Q: What does ωB97M-V//ωB97X-D3(BJ) give for the gas-phase formation of TiH<sub>2</sub>(CH<sub>3</sub>)Cl and SiH<sub>3</sub>Cl from TiH(CH<sub>3</sub>)Cl<sub>2</sub> and SiH<sub>4</sub> via ligand exchange?
A: The Eckart tunneling correction factor for the highest transition state at 100 °C is 1, the Eckart tunneling correction factor for the highest transition state at 200 °C is 1, the Eckart tunneling correction factor for the highest transition state at 300 °C is 1 and the Eckart tunneling correction factor for the highest transition state at 400 °C is 1.

Q: What does ωB97M-V//ωB97X-D3(BJ) give for the gas-phase abstraction Ti(N(CH3)2)2Cl2 + CH3 → Ti(N(CH3)2)2Cl + CH3Cl?
A: The Eckart tunneling correction factor for the highest transition state at 100 °C is 1.6, the Eckart tunneling correction factor for the highest transition state at 200 °C is 1.3, the Eckart tunneling correction factor for the highest transition state at 300 °C is 1.2 and the Eckart tunneling correction factor for the highest transition state at 400 °C is 1.2.

Task: estimate the ωB97M-V//ωB97X-D3(BJ) result for the homogeneous gas-phase protolytic reaction between BBr<sub>3</sub> and (CH<sub>3</sub>)<sub>3</sub>CNH<sub>2</sub> producing BBr<sub>2</sub>NHC(CH<sub>3</sub>)<sub>3</sub> and HBr.
Answer: Eckart tunneling correction factor for the highest transition state at 100 °C 1, Eckart tunneling correction factor for the highest transition state at 200 °C 1, Eckart tunneling correction factor for the highest transition state at 300 °C 1 and Eckart tunneling correction factor for the highest transition state at 400 °C 1

Q: What does ωB97M-V//ωB97X-D3(BJ) give for the gas-phase oxidative addition Rh(hfac)(CO) + N2H4 → Rh(hfac)(NH2)2(CO) (hfac: hexafluoroacetylacetonate) (remark: spin-contaminated)?
A: The Eckart tunneling correction factor for the highest transition state at 100 °C is 1.9, the Eckart tunneling correction factor for the highest transition state at 200 °C is 1.5, the Eckart tunneling correction factor for the highest transition state at 300 °C is 1.3 and the Eckart tunneling correction factor for the highest transition state at 400 °C is 1.2.

Q: What does ωB97M-V//ωB97X-D3(BJ) give for the gas-phase oxidative addition PtCl2(CO)2 + HF → PtHCl2F(CO)2?
A: The Eckart tunneling correction factor for the highest transition state at 100 °C is 3.8, the Eckart tunneling correction factor for the highest transition state at 200 °C is 2.1, the Eckart tunneling correction factor for the highest transition state at 300 °C is 1.6 and the Eckart tunneling correction factor for the highest transition state at 400 °C is 1.4.

Task: estimate the ωB97M-V//ωB97X-D3(BJ) result for the gas-phase abstraction Pt(CH3)2(cod) + O → Pt(cyclo[CH2CH2CHCHCH2CHCHCH])(CH3)2 + OH (cod: 1,5-cyclooctadiene).
Answer: Eckart tunneling correction factor for the highest transition state at 100 °C 1, Eckart tunneling correction factor for the highest transition state at 200 °C 1, Eckart tunneling correction factor for the highest transition state at 300 °C 1 and Eckart tunneling correction factor for the highest transition state at 400 °C 1

Q: What does ωB97M-V//ωB97X-D3(BJ) give for the oxidative addition CuI(g) + CH<sub>3</sub>CH<sub>2</sub>I(g) → Cu(C<sub>2</sub>H<sub>5</sub>)I<sub>2</sub>(g)?
A: The Eckart tunnelling correction κ (triplet path, highest transition state, 100 °C) is 1.1, the Eckart tunnelling correction κ (triplet path, highest transition state, 200 °C) is 1, the Eckart tunnelling correction κ (triplet path, highest transition state, 300 °C) is 1 and the Eckart tunnelling correction κ (triplet path, highest transition state, 400 °C) is 1.

Q: What does ωB97M-V//ωB97X-D3(BJ) give for the gas-phase protolysis Hf(NH2)Cl3 + NH3 → Hf(NH2)2Cl2 + HCl?
A: The Eckart tunneling correction factor for the highest transition state at 100 °C is 1, the Eckart tunneling correction factor for the highest transition state at 200 °C is 1, the Eckart tunneling correction factor for the highest transition state at 300 °C is 1 and the Eckart tunneling correction factor for the highest transition state at 400 °C is 1.

Q: What does ωB97M-V//ωB97X-D3(BJ) give for the CpRh(C4H6) + HBr gas-phase protolysis to Rh(CH<sub>2</sub>CHCHCH<sub>2</sub>)Br + CpH?
A: The Eckart tunneling correction factor for the highest transition state at 100 °C is 1, the Eckart tunneling correction factor for the highest transition state at 200 °C is 1, the Eckart tunneling correction factor for the highest transition state at 300 °C is 1 and the Eckart tunneling correction factor for the highest transition state at 400 °C is 1.

Q: What does ωB97M-V//ωB97X-D3(BJ) give for the abstraction reaction SnCl<sub>2</sub> + CH<sub>3</sub> → SnCl + CH<sub>3</sub>Cl in the gas phase?
A: The Eckart tunneling correction factor for the highest transition state at 100 °C is 1.5, the Eckart tunneling correction factor for the highest transition state at 200 °C is 1.3, the Eckart tunneling correction factor for the highest transition state at 300 °C is 1.2 and the Eckart tunneling correction factor for the highest transition state at 400 °C is 1.1.

Task: estimate the ωB97M-V//ωB97X-D3(BJ) result for the gas-phase protolysis SiH3N(CH3)2 + HN(CH3)2 → SiH2(N(CH3)2)2 + H2.
Answer: Eckart tunneling correction factor for the highest transition state at 100 °C 5.2, Eckart tunneling correction factor for the highest transition state at 200 °C 2.5, Eckart tunneling correction factor for the highest transition state at 300 °C 1.8 and Eckart tunneling correction factor for the highest transition state at 400 °C 1.5